First-principles data

HSEsol gives Th2S3-type Ti<sub>2</sub>O<sub>3</sub> a net magnetization of 0.00 μB/atom.